DFT results

Crystal & Symmetry & Theory & Absorption of a small sphere in water (400 to 700 nm) [μm²/μm³] & Absorption of a small sphere in water (700 to 1350 nm) [μm²/μm³] \\
\hline
Ti$_2$CrPd & P4/mmm & r2SCAN & 11 & 4.6 \\
Y$_3$Sc$_3$CuTe$_2$ & P$\bar{6}$2m & r2SCAN & 19 & 6.8 \\
CaLa$_2$Rh & R$\bar{3}$m & r2SCAN & 24 & 8.0 \\
La4RuSe2S & P2/m & r2SCAN+rVV10 & 14 & 8.6 \\
Tb$_3$Ir$_2$Ge$_3$ & Cmcm & r2SCAN & 14 & 6.6 \\
NbFe4B2 & Cmmm & r2SCAN & 14 & 4.2 \\
Y$_4$Ru$_2$Au & R$\bar{3}$m & r2SCAN & 19 & 4.7 \\
Ba$_4$SiTeI$_2$ & P2/m & r2SCAN+rVV10 & 9.6 & 5.1 \\
La2MgPt3Ge4 & P-4m2 & r2SCAN & 17 & 8.3 \\
La$_2$Zn$_4$SnGe$_3$ & P$\bar{4}$m2 & r2SCAN & 12 & 4.0 \\
Sr$_2$YZrAs$_4$ & P2/m & r2SCAN+rVV10 & 20 & 8.9 \\
Ni$_6$AlAs & P4/mmm & r2SCAN & 17 & 2.4 \\
BaTiPt & P4/nmm & r2SCAN & 19 & 6.5 \\
Ag6Zn3Al2 & R-3m & r2SCAN & 12 & 2.0 \\
ScNbRu$_2$ & Pmma & r2SCAN & 8.6 & 3.4 \\
Tl$_3$YSn$_2$Se$_6$ & C2/m & r2SCAN+rVV10 & 8.4 & 3.4 \\
Pd2PtAg6 & C2/m & r2SCAN & 22 & 5.9 \\
Ag3PdF8 & R-3m & r2SCAN & 21 & 8.3 \\
ZnGa$_5$Al$_2$ & P$\bar{1}$ & r2SCAN & 2.0 & 0.54 \\
Sc$_2$Pt$_3$Cu$_3$ & Pmmm & r2SCAN & 12 & 4.0 \\
SrCaB$_{12}$ & Fm$\bar{3}$m & r2SCAN & 3.1 & 0.03 \\
Sc5GeSe5 & C2/m & r2SCAN & 11 & 4.8 \\
AuSn2Bi & R3m & r2SCAN+rVV10 & 11 & 2.1 \\
Ni$_6$ZnGa & P4/mmm & r2SCAN & 18 & 3.3 \\
Ba$_2$Zn$_2$GeSi & P4mm & r2SCAN & 11 & 3.7 \\
SrCu$_3$Rh$_4$O$_{12}$ & Im$\bar{3}$ & r2SCAN+U & 13 & 6.2 \\
IrAl$_4$Ge & I4$_1$/amd & r2SCAN & 9.6 & 9.7 \\
MgRh$_2$Zn$_2$Ga$_2$ & R$\bar{3}$m & r2SCAN & 18 & 7.1 \\
RhAu$_3$Zn$_4$ & P4/mmm & r2SCAN & 22 & 2.5 \\
Ti6CO3N2 & C2/m & r2SCAN & 37 & 3.3 \\
Ca$_2$Rh$_{12}$Si$_7$ & P$\bar{6}$ & r2SCAN & 16 & 4.6 \\
LiYPt$_2$Ge$_2$ & P$\bar{3}$m1 & r2SCAN & 27 & 5.0 \\